Calculated properties

Within rev-vdW-DF2, the dissociation step *CCHCHCHC → *CHCHC + *CHC on the (10-11) facet of Ru (remark: this method missed its lab check) is found to have an activation barrier from the adsorbed reactant of 1.08 eV.
Within optB88-vdW//rev-vdW-DF2, the H-elimination step cyclo[C(CC)CCH(O)CHCHCH]* → cyclo[C(CC)CCH(O)CCHCH]* + H* on an Mo(111) slab (remark: the same calculation in rev-vdW-DF2 missed its lab check) is found to have an activation barrier from the adsorbed reactant of 1.51 eV.